Computed values

| crystal | space group | case | theory | remark | result | experiment |
|---|---|---|---|---|---|---|
| Sr2TiPbO6 | Fm-3m | - | MACE-MPA-0 (machine-learned potential) | - | bulk modulus B 139 GPa | - |
| HfZrBr4Cl4 | P2 | +3% uniaxial deformation along [100] | PBE+D3(BJ) | - | strain energy 2.255 meV/atom; applied uniaxial stress (σ > 0 for tension) 0.854 GPa | - |
| 2H-GaAs | - | - | PBEsol | - | C33 154.9 GPa; C44 34.67 GPa; Voigt-Reuss-Hill Poisson ratio ν_VRH 0.245; Vickers hardness predicted by an empirical model 6.463 GPa; polycrystalline P-wave velocity 4.890 km s⁻¹; polycrystalline shear wave velocity 2.842 km s⁻¹ | GaAs (F-43m): Poisson's ratio = 0.24, longitudinal speed of sound = 5.15 km/s (acoustic velocity for backward Brillouin scattering), transverse speed of sound = 3.35 km/s (single crystal, 300 K, piezoelectrically active shear mode); GaAs (phase not stated): Knoop hardness = 750 kgf/mm² (single crystal, 25 g indentation load) |
| Al8BC5 | R-3m | - | PBEsol | - | a 3.366 Å; unit-cell edge length c 50.54 Å; density ρ 2.880 g/cm3; mean nearest-neighbour (NN) spacing 1.985 Å; shortest C–neighbor distance in the first coordination shell 1.923 Å; longest C–X distance (X = first-shell neighbor) 2.195 Å | - |
| Sn3S2Te | P-3m1 | in the Pb3S2Te lattice | LDA | without LO-TO splitting | maximum zone-center phonon frequency (no LO-TO splitting) 207 cm-1 | - |
| FeBr2 | - | 2D form | PBEsol | - | a 3.634 Å; mean nearest-neighbour (NN) spacing 2.578 Å; height difference Δz between the highest and lowest atoms 2.997 Å | - |
| CoNi2CuAl4 | Pmmm | -0.75% uniaxial deformation along [001] | PBEsol | - | volume per atom 12 Å3/atom | - |
| ScGe2SbSe5 | P3m1 | - | LDA | doubtful: it includes the strain energy of another functional's geometry | formation enthalpy -0.6 eV atom⁻¹ | - |